K3Cu3As2S6 in P-1 by HSE06 => volume 27.8 Å³/atom
Li8Ti12B32F in P-6m2 by r2SCAN => computed band gap 0.00 eV
Ga3AsSe3 in Pmm2 by r²SCAN+rVV10 => bulk modulus 47 GPa
LiScCuAl in F-43m by r2SCAN => net magnetic moment 0.00 μB/atom
Ti3MoC4 in P63/mmc, (10-12) surface by r2SCAN => work function 3.90 eV
Li2HgAl2S5 in Cm by r2SCAN => net magnetic moment 0.00 μB/atom
CaZnAl2GeTe3 in P21 by HSE06 => net magnetic moment 0.00 μB/atom
Ga2TeSe in R3m, (11-20) facet by r2SCAN => surface energy 0.55 J/m2
In2TeSe4 in I4/m by the study of doping limits (r²SCAN+rVV10, against HSE06's band edges) => p-type doping limit above the valence-band top 0.54 eV
Pb2AlNbO6 in Fm-3m by r2SCAN => electronic permittivity by r2SCAN 6.12
Ra3GaN3 in Pnma, (011) facet by r2SCAN => surface energy 0.29 J/m2
BaCaPd4Si4 in P4/mmm, (102) surface by r2SCAN => surface energy 0.93 J/m2
Ta4Ga2C3 in P63/mmc by r2SCAN => mean surface energy of the equilibrium shape 1.91 J/m², share of the equilibrium shape on its main form of face 52 %, flatness of the equilibrium shape 1.06, elongation of the equilibrium shape 1, sphericity of the equilibrium shape 0.88, formation energy of a 5 nm particle -0.374 eV per atom
Fe7Ge4 in R-3m by r2SCAN (remark: the magnetic order is undecided) => net magnetic moment 0.00 μB/atom
CsK2SnBS5 in C2/c by r²SCAN+rVV10 => elongation of the equilibrium shape 1.12, flatness of the equilibrium shape 1.03, share of the equilibrium shape on its main form of face 32 %, mean surface energy of the equilibrium shape 0.25 J/m², formation energy of a 5 nm particle -1.005 eV per atom, sphericity of the equilibrium shape 0.87
AgAlSnSe4 in I-4, (121) surface by r2SCAN => surface energy 0.47 J/m2